Computed values

r2SCAN meta-GGA gives the (100) surface of Mg4Pt3Au (P4/mmm) (ending in Pt2Au (out of Pt3Au) over 4 Mg) a work function of 4.49 eV. r²SCAN with HSE06 band edges predicts that Ho(Ca) in orthorhombic CaGa2Se4 (#70) (site 8a at 0.12 0.12 0.12, in the growth that favours it most) has a formation energy with Fermi level in mid gap of 0.56 eV. r2SCAN meta-GGA predicts that a (010)-oriented monoclinic C6CoCs2N6Na surface (#14) (terminated by N over N, C and C) has a surface energy of 0.26 J/m2. r²SCAN+rVV10 gives a (110)-oriented tetragonal GeIn2Se surface (#122) (terminated by In over GeSe) an outer atoms move out from slab middle (In) of -0.53 Å. r²SCAN+rVV10 with HSE06 band edges gives V on In's site in AgCd2InSe4 (I-42m) an emission width at 300 K (electron capture at charge +1) of 0.26 eV. HSE06 hybrid DFT gives a (0001)-oriented ilmenite MgO3Sn surface (terminated by Mg over 3 O, from the bulk band edges) an ionization energy of 6.95 eV. r²SCAN+U gives a (001)-oriented triclinic O5PSnV surface (#2) (terminated by SnO over O, from the bulk band edges) an ionization energy of 4.86 eV. r²SCAN+rVV10 gives triclinic Br8CsHg2Pu (#2) an energy of formation of -1.22 eV/atom. r²SCAN+U predicts that a (010)-oriented orthorhombic FeO4Sb surface (#65) (terminated by O over FeSbO2, from the bulk band edges) has an ionization energy of 8.06 eV. r²SCAN+rVV10 with HSE06 band edges gives Cr(Mg) in cubic HgMg3Se4 (#215) (in the growth that favours it most) a formation energy with Fermi level in mid gap of 1.30 eV. r2SCAN meta-GGA predicts that the (011) surface of Sc2SeS2 (Immm) (ending in S over Sc, from the bulk band edges) has an electron affinity of 4.59 eV. r²SCAN+rVV10 predicts that a (311)-oriented cubic N4SSr8 surface (#216) (terminated by a half-occupied layer of Sr over N, 2 Sr, Sr and Sr, from the bulk band edges) has an ionization energy of 2.50 eV.